Computed values

hexagonal molybdenum mononitride (MoN) in P63/mmc, hexagonal, +0.5% uniaxial strain along [0001] by r²SCAN+D3(BJ) => DOS within ~0.2 eV of E_F 0.348 states/eV per atom, elastic strain energy 0.501 meV/atom, σ (uniaxial, tension positive) 3.280 GPa
orthorhombic AlB2N3 in Cmc21, orthorhombic, +1% biaxial strain in the (001) plane by B3LYP => theoretical E_g (direct) 6.462 eV
orthorhombic Zr2Fe2Al in Immm, orthorhombic, +3% uniaxial strain along [100] by PBEsol => average volume per atom 16 Å^3/atom
Hf2Sn2Te3S5 in P1 by rVV10 (remark: doubtful: it relaxed to a cell whose proportions differ from the given one's by over 8%) => energy of mixing ΔE_mix (reference states: HfSnS4 and HfSnTe4, both in space group C2/m) -4.049 meV/atom
cubic TiVZn4 in F-43m, cubic by r2SCAN (remark: not the ground state) => DOS within ~0.2 eV of E_F 0.485 states/eV per atom, spin polarization ratio near the Fermi energy -52.96 %, maximum spin magnetic moment on a single atom 2.654 μB
cubic hafnium(IV) nitride in I-43d, cubic by PET-MAD-S 1.6 (machine-learned potential) => minimum optical phonon frequency ω_min at the Γ point (imaginary modes negative) 85.42 cm⁻¹
tetragonal LaMnCoP2 in I-4m2, tetragonal, on the lattice of SrMnCoP2 by r2SCAN (remark: without LO-TO splitting) => ω_max(Γ) 428 cm⁻¹
orthorhombic Ta2WSi6 in C222, orthorhombic by WC => DOS within ~0.2 eV of E_F 0.305 states/eV per atom
orthorhombic In6PSb5 in Pmm2, orthorhombic by PBEsol => average volume per atom 33 Å^3/atom
tetragonal VIr2Rh in P4/mmm, tetragonal, +2% biaxial strain in the (110) plane, other dimensions held by HSE06 => theoretical band gap 0.0 eV
Si3CSn2 in Imm2, +0.75% biaxial strain in the (100) plane by r2SCAN => theoretical band gap 0.0 eV
orthorhombic CaAu2 in Imma, orthorhombic by HISS => DOS within ~0.2 eV of E_F 0.263 states/eV per atom